Simulation summary

GGA-PBEsol gives the (100) surface of ZrPtGe2 in Pmn21 (6.1 Å film) a work function of 4.4 eV.